La3Cu2Sn7 in #65; DFT-r2SCAN; λ_dip (reflectance) 490 nm; R at the reflectance dip 56 %
SrPdZnSb2 in P4/nmm; DFT-r2SCAN; λ_dip (reflectance) 570 nm; R at the reflectance dip 38 %
SrMg2RuGa in P4/mmm; DFT-r2SCAN; λ_dip (reflectance) 450 nm; R at the reflectance dip 33 %
TaIr2Zn in #139; DFT-r2SCAN; λ_dip (reflectance) 500 nm; R at the reflectance dip 49 %